AgCdVO4 (Pnma, #62)
functional: hybrid DFT (HSE06)
calculated bandgap energy: 3.45 eV

pyrochlore Pb2Nb2O7, -2.4% biaxial strain in the (001) plane
functional: DFT (PBE)
remark: doubtful
hole eff. mass (directional harmonic avg.): 1.585 m_e
energy relative to the unstrained structure: 13.86 meV atom⁻¹

RbSn2PCl6 (P4/mmm), -1.2% biaxial strain in the (100) plane
functional: MACE-MPA-0 (machine-learned potential)
energy relative to the unstrained structure: 1.831 meV atom⁻¹
average in-plane normal stress (+ tensile, − compressive): -0.768 GPa

In2GaAlN4 (Pm, #6)
functional: DFT (r2SCAN)
shortest Al–neighbor distance in the first coordination shell: 1.861 Å
largest Al–ligand distance in the first coordination shell: 1.983 Å

WMoTe4 (P-6m2, #187), +4.5% biaxial strain in the (0001) plane
functional: GLLB-SC
calculated min. direct gap: 0.702 eV

InAl3As4 (Cm, #8), +2% uniaxial strain along [001], other dimensions held
functional: DFT (PBEsol)
energy relative to the unstrained structure: 3.459 meV atom⁻¹
applied uniaxial stress (σ > 0 for tension): 2.357 GPa

hcp Sc (P6_3/mmc, #194)
functional: WC
average DOS within approximately ±0.2 eV of the Fermi level: 1.914 states/eV per atom
average vF: 2.448 10⁵ m/s

SnSiO4 (P-3m1, #164)
functional: DFT (r2SCAN)
average electron effective mass: 0.50 m_e

cubic CsPbCl3 (Pm-3m)
functional: PET-MAD-S 1.6+D3(BJ) (machine-learned potential)
ΔEf: -1.83 eV/atom

CdHgS2 (P-4m2, #115), on the lattice of CdHgSe2
functional: DFT (PBEsol)
remark: doubtful
elastic stiffness constant C44: 23.08 GPa
ν (Hill average): 0.260
longitudinal wave speed cL in a polycrystal: 3.133 km/s
isotropic aggregate VS: 1.784 km/s
Debye characteristic temperature from elastic data: 192.9 K

CsPbBrCl2 (P4/mmm), -3% biaxial strain in the (100) plane
functional: DFT (r2SCAN)
cell volume per atom: 36.3 Å3/atom

Sc3In2N5 (I4/mmm, #139)
functional: DFT (LDA)
remark: doubtful: the gap is so narrow that the bands may be inverted
hole eff. mass (directional harmonic avg.): 0.487 m_e

YAlO3 (R-3c, #167)
functional: B3LYP+D3(BJ)-ATM
calculated min. direct gap: 7.209 eV

HfZrNbN3 (P-3m1, #164), -2% uniaxial strain along [11-20]
functional: DFT (PBE)
c-axis lattice parameter: 15.77 Å
calculated density: 9.809 g/cm3
mean NN distance: 2.232 Å
shortest Zr–neighbor distance in the first coordination shell: 2.270 Å
largest Zr–ligand distance in the first coordination shell: 2.307 Å
mean ε_trans: 0.621 %

YInGa2O6 (R3)
functional: DFT (PBE)
ΔEf: -2.12 eV/atom

39R-SiC
functional: DFT (PBEsol)
average electron effective mass: 0.47 m_e
experiment: SiC (phase not stated): electron mass = 0.6 m_e